Simulation summary

t-Hf0.5Zr0.5O2 (001) slab in vacuum (P42/nmc, 6 cation layers), planes indexed in a 3.6 × 3.6 × 5.2 Å lattice, alternating hafnium and zirconium planes, NH replacing oxygen at 2 site(s) per 26 Å² on each face by r²SCAN+rVV10 (remark: not checked against measurements; it may have no barrier to the lower form; only metastable) => cation Bader charge averaged over cation layer 1 on both sides (layer 1 = outermost) 2.52 e, cation Bader charge averaged over cation layer 2 on both sides (layer 1 = outermost) 2.67 e, cation Bader charge averaged over cation layer 3 on both sides (layer 1 = outermost) 2.67 e
a-Al2O3 with an OH site density of 7.2 sites/nm², reaction O-H* + Ru(EtCp)2 → O-Ru(EtCp)* + EtCpH (Ru(EtCp)2 = bis(ethylcyclopentadienyl)ruthenium) at a full inhibitor layer of acetic acid (bound by AcOH + OH* → C2H3O2* + H2O; 5.4 per nm²), less one molecule per cell,, 1.11 nm² supercell by r²SCAN+rVV10 (remark: not checked against measurements; from a constrained structure, not a true saddle; one patch of a glass that a learned potential made; the reference layer relaxed to a lower form; the slab has a lower form) => apparent barrier (transition state vs. separated reactants) 1.72 eV, barrier height measured from the adsorbed state 2.57 eV, increase in TS energy caused by the inhibitor, relative to the uninhibited surface, each at its best site 0.85 eV
zincblende SiGe, mercury dopant on a silicon site, ordered alloy, total magnetic moment 1 μB for q = -1 and 0 μB for q = -2 by DD-r²SCAN (remark: such values missed their lab check) => emission FWHM at 0 K for electron capture in charge state -1 0.11 eV, 0 K emission peak width (FWHM) for capture of a VBM hole by the -2 charge state 0.05 eV
the reaction Mo(Cp)* → Mo* + (Cp)* on Mo(111) by RPBE//rev-vdW-DF2 (remark: this method puts whole depositions too far uphill) => energy change of the surface reaction, each species adsorbed on its own 0.70 eV
amorphous indium-gallium oxide (3:1 In:Ga), In atom (bonded to 4 O; to 5 O without the defect; 2.47 Å from the defect) at an O vacancy (charge +2; the missing O was bonded to 2 In and 1 Ga; nearest metals In at 2.5 Å, In at 2.6 Å, Ga at 2.9 Å, Ga at 3.1 Å and In at 3.5 Å) by DFT (r2SCAN) (remark: not checked against measurements; a learned potential made the glass; without the cell's charged background, about 0.2 eV higher per unit of positive charge; with the core hole its sign may differ) => In 1s XPS binding energy shift (initial-state approximation) referenced to the mean of all In sites in the defect-free film 0.62 eV, In 1s BE shift (initial state only, same atom, defective minus pristine) 0.24 eV
5-layer stack of WSe2 in AbA CaC AbA BaB AbA stacking, stacking sequence read from the bottom up, capital letters denote anions by optB86b-vdW (remark: not checked against measurements) => interlayer distance between the facing atomic planes of layers 1 and 2 from the bottom 3.199 Å, interlayer distance between the facing atomic planes of layers 2 and 3 from the bottom 3.199 Å, interlayer distance between the facing atomic planes of layers 3 and 4 from the bottom 3.188 Å, interlayer distance between the facing atomic planes of layers 4 and 5 from the bottom 3.188 Å
polar o-ZrO2 with 12.5% of the cations replaced by Al, placed by filling adjacent cation planes normal to its b axis in turn, and 3.12% of the O sites vacant for compensation, fully relaxed Zr28Al4O62 supercell, single-domain, x_1 along the long axis and x_3 along P, with P referenced to fluorite by DFT (PBEsol) (remark: not checked against measurements; the polar phase is strongly distorted) => d33 -2.3 pm/V, d31 3.1 pm/V, d32 -2.0 pm/V, d15 -1.0 pm/V, d24 25.1 pm/V, d33,f (clamped film, along c) -2.15 pm/V
ferroelectric Pca2_1 Hf0.5Zr0.5O2(111) film sandwiched between Ru(0001) electrodes under short-circuit conditions, 6 cation planes thick, ordered alloy, hcp Ru strained to fit the film, abrupt single-domain model, polarization counted from cubic fluorite, with 1 O added for each outermost cation at its top interface by TASK on r²SCAN+rVV10 geometries (remark: not checked against measurements; such voltages were far off in lab checks, mostly with the wrong sign) => built-in bias from the top-minus-bottom electron barrier difference at zero electric displacement 0.78 V
wurtzite ZnO (P63mc), Mn on Zn's site, charge +2, spin 3/2, about Cs symmetry, nucleus: Mn with 4 O at 1.77 to 1.82 Å, part of the defect and with the most spin by PBEsol on HSE06 geometries => spin-up minus spin-down electron count in the atom's Voronoi cell 2.622 electrons
ferromagnetic Ni(111) slab with one Br-for-Ni substitution 4.0 Å below the surface by rev-vdW-DF2 (remark: this method missed its lab check on pure metals) => substitution energy with Br referenced to HBr(g) − ½ H2(g) and Ni to ferromagnetic bulk Ni 2.66 eV
gas-phase reaction BH2(iPr) → BH2 + iPr by a collision-limit estimate on r²SCAN-D4//PBE0-D3(BJ) (remark: not checked against measurements) => log10 k_∞ (s⁻¹), upper bound, 200 °C -22.7, log10 k_∞ (s⁻¹), upper bound, 300 °C -15.4, log10 k_∞ (s⁻¹), upper bound, 400 °C -10.3
H-passivated Si(001)-(2×1) with nonrebonded SB step edges, reaction SiH3(g) + H* → SiH4(g) (abstraction by a radical) at a surface Si atom at a step's edge, 4.73 nm² surface cell by HSE06-D3(BJ)//r²SCAN+rVV10 (remark: r2SCAN+rVV10 missed its lab check on barriers; a barrierless path may exist) => apparent activation energy (TS relative to the separated reactants) -0.30 eV, reverse barrier from the adsorbed products 0.59 eV
InGaZnO4 with an amorphous structure, In atom (neighbours O at 2.09, 2.14, 2.17, 2.32 and 2.41 Å; H at 1.90 Å; nearest metal Zn at 3.05 Å; 1.9 Å from the defect) at interstitial H (charge -1; as H on metal; nearest metals In at 1.9 Å, Zn at 2.1 Å, Ga at 2.1 Å, Zn at 2.3 Å and In at 3.1 Å) by HSE06 ΔSCF on r²SCAN geometries (remark: not checked against measurements; a learned potential made the glass; usually not the lowest form at this charge; without the cell's charged background, about 0.2 eV higher per unit of positive charge) => core-electron binding energy shift ΔCEBE of In 3d from the In mean in the defect-free film -0.10 eV
interstitial H in amorphous In-Ga-Zn-O with an In:Ga:Zn atomic ratio of 10:1:1, charge +1, hydroxyl O bonded to In at 2.13, 2.25 and 2.34 Å, next O at 1.6 Å from H by DFT (r2SCAN) (remark: a learned potential made the glass; this method's wavenumbers just missed their lab check) => O-H stretching frequency in the harmonic approximation 2838 cm-1, length of the O–H bond 1.008 Å, Bader atomic charge of H 0.62 e
reaction MoO2Br2(g) + 5/3 Si3H8(g) → MoSi2(s) + SiBr2(g) + 2 SiO(g) + 20/3 H2(g) by ωB97M-V with measured sublimation enthalpies and rev-vdW-DF2's formation energy of the solid (remark: this method missed its lab check) => Δ_rH(298 K) -0.91 eV
wurtzite GaN(0001) sandwiched between short-circuited B-terminated ZrB2(0001) electrodes, 8 cation planes thick, AlB2-type ZrB2 strained to fit the film, abrupt single-domain model, at the interface that the polarization points toward by r²SCAN+rVV10 (remark: not checked against measurements) => d(outermost film cations–first electrode plane) 2.20 Å, vertical buckling in the electrode's terminating layer at the interface 0.03 Å, net Bader charge on the half of the electrode adjacent to the interface -3.11 e/nm², average net Bader charge of the outermost N in the film -1.59 e, maximum protrusion of film nitrogen beyond the film's outermost cations -0.68 Å
amorphous indium-gallium oxide (1:2 In:Ga), Ga atom (bonded to 5 O at 1.83 to 2.12 Å), sample 1, generated by quenching, no defect introduced by HSE06 on r²SCAN geometries (remark: such values missed their lab check; a learned potential made the glass) => ⁷¹Ga quadrupole coupling C_Q (eQV_zz/h) -12.2 MHz
surface of dried amorphous SiO2, with exposed Si atoms under strain and 1.4 free OH per square nanometre, O atom (bonded to H and C, and to Si of the surface) of intact adsorbed BuOH, at a coverage of 0.69/nm² by r²SCAN on r²SCAN+rVV10 geometries (remark: one small patch, and a learned potential made the glass; the surface is metastable, as it has a lower form) => Q_Bader of O (ground state) -1.28 e, final-state Bader charge of O, including the core-hole charge -0.82 e, increase in the adsorbate's Bader electron population with the core hole (an overestimate of the charge transfer) 0.15
gaseous VO(OH), name: hydroxooxovanadium by B2GP-PLYP-D3(BJ)//ωB97X-D3(BJ) (remark: not checked against measurements) => adiabatic IP 7.81 eV, electron affinity (vertical) 1.02 eV, adiabatic electron affinity E_ea 1.19 eV, VDE of the anion 1.27 eV
SiH2F2(a) → SiH2F(a) + F(a) on the Si-terminated (111) face of TiSi2, Strukturbericht C54 by optB88-vdW//rev-vdW-DF2 (remark: not checked against measurements) => energy change of the surface reaction, each species adsorbed on its own 0.16 eV
one Mo atom on suspended single-layer 1H-WS2 with one O substituting for S on the upper side by rev-vdW-DF2 on r²SCAN+rVV10 geometries (remark: not checked against measurements; assumes that the spin changes freely; a lower state that displaces an atom of the sheet isn't counted) => cross-layer diffusion barrier from the global-minimum site 3.88 eV
isolated system of one neutral rubidium atom and one neutral niobium atom, b = 0 trajectory on the lowest electronic state found, as a function of relative translational energy by scalar-relativistic ωB97M-V (remark: not checked against measurements) => minimum approach distance at an energy of 1 eV 2.268 Å, minimum approach distance at an energy of 3 eV 2.028 Å, minimum approach distance at an energy of 10 eV 1.748 Å, minimum approach distance at an energy of 30 eV 1.476 Å, minimum approach distance at an energy of 100 eV 1.173 Å, minimum approach distance at an energy of 300 eV 0.906 Å
titanium(III) nitride (Fm-3m, #225), cleavage along the (311) plane, interlayer spacing 0.64 Å at the cut, N termination on one face and Ti on the other by DFT (r2SCAN) (remark: r2SCAN probably overstates the clean faces' magnetism) => largest magnetic moment on any atom after rigid separation by 1.9 Å 0.37 μ_B, largest magnetic moment on any atom after rigid separation by 2.6 Å 0.54 μ_B, largest magnetic moment on any atom after rigid separation by 3.6 Å 0.59 μ_B, maximum local magnetic moment at large rigid separation 0.65 μ_B
the reaction SiHCl* → SiH* + Cl* on Si-terminated tetragonal WSi2(112) by r²SCAN+rVV10//rev-vdW-DF2 (remark: not checked against measurements) => energy change of the surface reaction, each species adsorbed on its own -0.38 eV